| formula | symmetry | method | formation energy from the elements [eV atom⁻¹] |
|---|---|---|---|
| ZnAl2SnN4 | Pm | hybrid DFT (HSE06) | -0.7 |